DFT results

DFT-r2SCAN gives a silicon dangling bond with two silicon back bonds and one oxygen back bond near the interface of lanthanum-doped HfO2 on SiO2/Si(001) (interface 1 (SiO2 on the upper Si(001) face), 0.5 Å into the Si) (remark: one site in one model; shallow levels aren't counted) a stable charge across the gap of Si of 0.00 e.

DFT-r2SCAN predicts that interstitial H near the interface of Si4O5N2 on Si(001) (0.1 Å into the Si from interface 1, bonded to 1 N at charge +1, bonded to 1 Si at charge -1) (remark: one site in one model; shallow levels aren't counted) has a stable charge across the gap of Si of 1 e.

DFT-HSE06 gives a Si dangling bond (backed by three O) with added H near the interface of SiO2 on Si(001) (in the amorphous SiO2, 3.1 Å away from interface 1) (remark: one site in one model; shallow levels aren't counted; a lower structure may be missing) a stable charge across the gap of Si of 0.00 e.